Computed values

1. Tl3SeF (R3c): vdW-DF-cx calculated bandgap 0.9 eV
2. CsCl-type YCu: r2SCAN volumetric mass density 6.09 g/cm3, signed distance to the hull of all other phases (positive above) 20 meV/atom, atomisation energy per atom 4.24 eV/atom, DOS at the Fermi level 0.54 per eV per atom
3. orthorhombic LaCrSb₃ (lanthanum chromium triantimonide) (No. 57): PBE formation energy -0.5 eV/atom
4. monoclinic Lu₂CuPS₂ (No. 5): r2SCAN formation energy -1.7 eV/atom
5. monoclinic MgFe₃O₂(PO₄)₂ (No. 14): r2SCAN+U calculated Eg^dir 1.45 eV
6. AlCrO3 (R-3): r2SCAN+rVV10 magnetic moment per atom 0.0 μB per atom
7. rhombohedral nickel niobium fluoride NiNbF₆ (No. 148): PBE magnetic moment per atom 0.1 μB per atom
8. LaRh2Zn2 (I4/mmm): PBE magnetic moment per atom 0.0 μB per atom
9. tetragonal barium tantalum vanadium nitride BaTaVN₄ (No. 82), no spin: r2SCAN atomic volume 19 Å^3/atom
10. RbS (P63/mmc): HSE06 calculated bandgap 2.9 eV
11. Ta5NbS4 (Aem2): r2SCAN+rVV10 formation energy -0.9 eV/atom
12. hexagonal bismuth gold telluride BiAuTe₂ (No. 194): r2SCAN+rVV10 magnetic moment per atom 0.0 μB per atom